Task: estimate the r2SCAN + Boltzmann transport result for phi-AgIn2 [#140] (remark: this method missed its lab check).
Answer: electrical resistivity due to phonon scattering at 373 K, current along a 15.8 micro-ohm cm, phonon-limited electrical resistivity along c at 373 K 17.4 micro-ohm cm and phonon-limited electrical resistivity at 373 K, averaged over directions 16.3 micro-ohm cm

Task: estimate the scalar-relativistic r2SCAN result for an isolated system of one neutral aluminum atom and one neutral selenium atom (classical trajectories on the repulsive branch of the lowest potential curve found, Al impinging on stationary Se, laboratory impact energy) (remark: not checked against measurements; the basis may hold a barely bound electron too tightly).
Answer: nuclear contribution to the stopping cross section at 1342 eV 484 eV Å² and nuclear contribution to the stopping cross section at 4025 eV 666 eV Å²

Task: estimate the PBEsol result for the Mn_Al defect in tetragonal Al2Cu [#140] (remark: not checked against measurements).
Answer: defect formation energy relative to the lowest-energy Mn site at the Cu-rich limit where a native defect becomes spontaneous 0.00 eV, defect formation energy relative to the lowest-energy Mn site at the Al-rich limit where a native defect becomes spontaneous 1.18 eV and defect formation energy relative to the lowest-energy Mn site, with chemical potentials halfway between their extremes 0.52 eV

Task: estimate the r2SCAN ΔSCF on r2SCAN+rVV10 geometries result for an O atom (in C6H18N3O3Zr; bonded to H and O; accepting an H bond from O, donating an H bond to O) of the adsorbed product of the step O-Zr(NMe2)3* + O3 → O-Zr(NMe2)2(NMeCH2-OOOH)* (earlier: Zr(NMe2)4 binds at O-H and loses NMe2 as HNMe2) on hydroxylated m-ZrO2(-111) at a bridging OH coverage of 4.5 nm⁻² (adsorbed at an areal density of 0.75/nm²) (remark: not checked against measurements; the product may have lower forms; less sure, as electrons probably drifted into a level that the hole pulls down).
Answer: ΔBE(O 1s) vs. O bonded to O in O3(g) -3.06 eV and final-state relaxation contribution to the O 1s chemical shift referenced to O bonded to O in the free O3 molecule -2.26 eV

Task: estimate the DD-r2SCAN result for the Se_N defect in β-N4Si3 (at the N site with 3 Si neighbors (average distance 1.73 Å), spin moment 0 μB in the +1 charge state and 1 μB in the 0 charge state, with the +1 charge state in a metastable structure) (remark: one charge is never the lowest (negative U); one vibration describes it poorly; such values missed their lab check).
Answer: Huang–Rhys factor S for relaxation in charge state +1 from the geometry of charge state 0 60, effective vibrational energy ħΩ of the charge +1 state along the +1/0 configuration coordinate 41 meV, effective vibrational energy ħΩ of the charge 0 state along the +1/0 configuration coordinate 34 meV and emission linewidth at 0 K for hole capture by the 0 charge state 0.60 eV

Task: estimate the transition-state theory on HSE06-D3(BJ)//r2SCAN+rVV10 result for the reaction OH* + triazole → C2H2N3* + H2O (triazole = 1,2,4-triazole) on a-Al2O3 (7.2 OH/nm²) (1.11 nm² supercell, gas pressure 10 Pa) (remark: not checked against measurements; one patch of a glass that a learned potential made; other bonds change too; the slab has a lower form).
Answer: Ea for desorption of the gaseous product (Arrhenius, 250 °C) 0.47 eV and log10 of the rate coefficient for desorption of the gaseous product in s⁻¹ at 250 °C 12.2

Task: estimate the r2SCAN result for t-phase Hf0.5Zr0.5O2 (P42/nmc) with 6.25% Sc (cation-site basis) and 1.56% compensating O vacancies (O-site basis) (film constrained in plane to the (111) net of the polar phase, biaxially strained by +2%, own lowest-energy orientation, alloy modeled by one Hf15Zr15Sc2O63 SQS) (remark: the same calculation in r2SCAN+rVV10 missed its lab check; the tetragonal cell is distorted, and is tetragonal only on average).
Answer: total energy relative to the ferroelectric orthorhombic (Pca2_1) film 18.3 meV per formula unit

Task: estimate the r2SCAN+rVV10 result for polar orthorhombic ZrO2 (space group 29) with a cation-site Te fraction of 6.25% (fully relaxed, one Zr30Te2O64 SQS, uniform shift-across (SA) switching path through Pbcm, O passing through the cation planes) (remark: this method missed its lab check; real films switch at far lower fields).
Answer: homogeneous-switching coercive field from the path's steepest slope, forward 15.2 MV/cm and intrinsic coercive field for backward switching, from the steepest slope of the energy path 16.0 MV/cm

Task: estimate the r2SCAN-D4/SMD//B3LYP-D4 result for the aqueous cleavage of the Si-Si bond of Si(SiH3)(CH3)(OH)-SiH3 (a cluster model of silicon with carbon) by OH⁻ (3 further explicit waters, etchant at 1 mol/L, associative path) (remark: this method missed its lab check).
Answer: ΔG of the reactant complex vs. separated reactants (25 °C) -12.8 kJ mol⁻¹, Gibbs free energy of the first transition state (Si-O bond formation and H transfer) relative to the separated reactants at 25 °C 39.1 kJ mol⁻¹, free energy of intermediate 1 (adduct) at 25 °C with respect to the separated reactants 35.3 kJ mol⁻¹, Gibbs free energy of TS2 (Si–Si bond cleavage) relative to the separated reactants at 25 °C 51.9 kJ mol⁻¹, Gibbs free energy of the second intermediate (bond cleaved, new group on the central atom) relative to the separated reactants at 25 °C -6.9 kJ mol⁻¹ and Gibbs energy ΔG of transition state 3 (hydrogen transfer step) with respect to infinitely separated reactants at 25 °C -11.0 kJ mol⁻¹

Task: estimate the r2SCAN+rVV10 result for a 6-atom ruthenium cluster on the bare (110) surface of rutile TiO2 (lowest-energy geometry found, no chemical reaction with the support) (remark: this method missed its lab check; depends on the slab's thickness).
Answer: binding energy per atom relative to isolated adatoms (positive = bound) 1.94 eV, ΔE for detaching one adatom to infinite separation on the surface 2.94 eV, ΔE per atom relative to bulk metal 2.22 eV, per-atom atomisation energy of the adsorbed cluster into gas-phase atoms, leaving the clean slab 4.45 eV, reaction energy for dissociation into adsorbed fragments of 4 and 2 atoms 3.37 eV and reaction energy for dissociation into adsorbed fragments of 3 and 3 atoms 3.63 eV

Task: estimate the transition-state theory on rev-vdW-DF2//r2SCAN+rVV10 (no better than guessing on published processes) result for the initial uptake of bis(ethylbenzene)molybdenum after the inhibitor ethanol (100 Pa; a full layer wherever it stays) on bare Mo(110) as against amorphous SiO2 with 4.1 × 10¹⁴ OH/cm² (precursor partial pressure 10 Pa) (remark: this method missed its lab check on sticking probabilities; first steps on ideal surfaces, not a film's selectivity; one patch of a glass that a learned potential made; the limits are for a further step that takes 1 s or no time; the slab has a lower form; this approach missed its lab check on selectivity; uptake on Mo(110) is rough; uptake on SiO2 is rough).
Answer: lower limit of log_10[R_uptake(Mo(110))/R_uptake(SiO2)] at 150 °C -7.5, lower limit of log_10[R_uptake(Mo(110))/R_uptake(SiO2)] at 250 °C -6.1, lower limit of log_10[R_uptake(Mo(110))/R_uptake(SiO2)] at 350 °C -5.2, upper limit of log10 of the uptake rate on Mo(110) over that on SiO2 at 150 °C -5.1, upper limit of log10 of the uptake rate on Mo(110) over that on SiO2 at 250 °C -1.6 and upper limit of log10 of the uptake rate on Mo(110) over that on SiO2 at 350 °C 0.9

Task: estimate the HSE06 result for the O-site N dopant in amorphous InGaZnO (In/Ga/Zn = 2/2/1) (O site, original bond lengths 1.93 Å (Ga), 2.09 Å (In), 2.15 Å (Zn), 2.15 Å (In)) (remark: a learned potential made the glass; not checked against measurements, and a related check on crystals missed; a single hole may be bound too weakly; one site in one model).
Answer: effective correlation energy U 0.08 eV